Compound	Case	Theory	Remark	E_seg^FS, substitutional solute from bulk Al3Sc to the Al3Sc fracture surface (negative = bound) [eV]
copper on Sc sites in the Al3Sc(111) / Ti-terminated TiN(111) coincidence interface	one solute atom per 0.87 nm², matched at 1:4 surface cells, rotated by 0°, TiN strained by -3.4% and -3.4%	DFT (r2SCAN)	not checked against measurements; an idealized interface, with no sites tried inside the TiN; the conductor would break within itself first	-0.56
S on the Al site at the coincidence interface between Al3Sc(111) and O-terminated α-quartz SiO2(0001)	one solute atom per 0.87 nm², matched at 3:4 surface cells, rotated by 30°, SiO2 strained by 1.7% and 1.7%	DFT (r2SCAN)	not checked against measurements; an idealized interface, with no sites tried inside the SiO2; the partner has distorted; a lower structure may exist; the conductor would break within itself first; the fracture surfaces are metastable; the bare oxygen-rich face may have a lower form	-3.23